First-principles data

[HSE06 hybrid DFT] orthorhombic Ga2InAs3 in Pmm2: theoretical band gap = 0.8 eV